Computed values

r2SCAN+U predicts that O4 Rb2 U1 (I4/mmm) has a density of 5.91 g/cm³ and an energy above competing phases of -94 meV/atom.